Crystal, Case, Theory, QTAIM atomic charge of In in the ground state [e], Change in In Bader charge relative to the perfect crystal [e]
indium monophosphide, "point defect Ta_{In}, charge +2, atom: In with 4 P at 2.54 to 2.66 Å, 4.2 Å from the defect", r2SCAN, 0.83, 0.01